We ran DFT (r2SCAN) on LiAgO2 (C2/m) and found that its heat of formation is -0.91 eV per atom.
When monoclinic NiTiSi (C2/m) is calculated with r2SCAN+rVV10, the heat of formation is -0.74 eV per atom.
When monoclinic GaCsSe2 (C2/c) is calculated with optB88-vdW (remark: doubtful: it includes the strain energy of another functional's geometry), the heat of formation is -1.02 eV per atom.
When triclinic Sn2Cu4S2Te3Se (P1) is calculated with DFT (r2SCAN), the heat of formation is -0.25 eV per atom.
We ran DFT (PBEsol) on tetragonal ZnCd2Mg2Se5 (I-4m2) and found that its heat of formation is -0.83 eV per atom.
We ran DFT (LDA) on tetragonal Y2SbSe (P4/mmm) and found that its heat of formation is -1.56 eV per atom.
We ran DFT (PBEsol) on tetragonal SnInPd (P4_2/mmc) and found that its heat of formation is -0.45 eV per atom.
We ran hybrid DFT (HSE06) on trigonal Bi2CoO6 (P-31m) and found that its heat of formation is -0.79 eV per atom.
We ran DFT (r2SCAN) on tetragonal Zn2ZrCd (P4/mmm) and found that its heat of formation is -0.16 eV per atom.
When orthorhombic Pd2CuCo9 (Immm) is calculated with DFT (r2SCAN), the heat of formation is 0.05 eV per atom.
When rhombohedral Cd2YSbO6 (R3) is calculated with hybrid DFT (HSE06), the heat of formation is -1.92 eV per atom.
We ran vdW-DF2 on tetragonal ordered Mg0.4Cd0.6Te (I-4m2) and found that its heat of formation is -0.69 eV per atom.
We ran PET-MAD-S 1.6 (machine-learned potential) on orthorhombic Pt6TaMg (Cmmm) and found that its heat of formation is -0.67 eV per atom.
We ran DFT (LDA) on cubic Rb4H3I (Pm-3m) and found that its heat of formation is -0.52 eV per atom.
When rhombohedral IrCsSe2 (R3m) is calculated with TM, the heat of formation is -0.61 eV per atom.
When K3Li2I5 (Imm2) is calculated with MACE-MPA-0 (machine-learned potential), the heat of formation is -1.48 eV per atom.
When rhombohedral Lu3N2 (R-3m) is calculated with r2SCAN+SOC (remark: doubtful: it includes the strain energy of another functional's geometry), the heat of formation is -1.59 eV per atom.
When TiRuAl2 (F-43m) is calculated with SCAN+rVV10, the heat of formation is -0.68 eV per atom.
We ran r2SCAN+D3(BJ) on monoclinic AsP3Te6 (Cm) and found that its heat of formation is 0.11 eV per atom.
We ran hybrid DFT (HSE06) on tetragonal ordered YW0.5Mo0.5 (P4mm) (remark: doubtful: it includes the strain energy of another functional's geometry) and found that its heat of formation is 0.27 eV per atom.
When hexagonal VZr3Hf2N6 (P-62m) is calculated with hybrid DFT (HSE06), the heat of formation is -1.67 eV per atom.
We ran hybrid DFT (HSE06) on tetragonal ordered MoGe0.4Si0.6 (P4/mmm) (remark: doubtful: it includes the strain energy of another functional's geometry) and found that its heat of formation is 0.07 eV per atom.
When cubic NaCs2AsCl6 (Fm-3m) is calculated with DFT (LDA), the heat of formation is -1.68 eV per atom.
We ran DFT (PBEsol) on hexagonal Zn2Ca2Sb2O (P6_3/mmc) and found that its heat of formation is -1.09 eV per atom.
When tetragonal Ag3LiPd2Y6 (I4mm) is calculated with DFT (LDA) (remark: doubtful: it includes the strain energy of another functional's geometry), the heat of formation is -0.44 eV per atom.
We ran hybrid DFT (HSE06) on orthorhombic TiPS (Immm) and found that its heat of formation is -1.19 eV per atom.
When monoclinic GaAgSTe (Cc) is calculated with hybrid DFT (HSE06), the heat of formation is -0.49 eV per atom.
We ran DFT (PBEsol) on NaBeSb (P63/mmc) and found that its heat of formation is -0.17 eV per atom.
When monoclinic ZnSnMg4O6 (C2/m) is calculated with hybrid DFT (HSE06), the heat of formation is -2.07 eV per atom.
We ran DFT (PBEsol) on tetragonal AuZrGe2 (P4/mmm) and found that its heat of formation is -0.47 eV per atom.
We ran mBEEF on tetragonal KSe8 (I4/mmm) and found that its heat of formation is -0.05 eV per atom.
When tetragonal PtAg2SrGe (I4mm) is calculated with hybrid DFT (HSE06), the heat of formation is -0.39 eV per atom.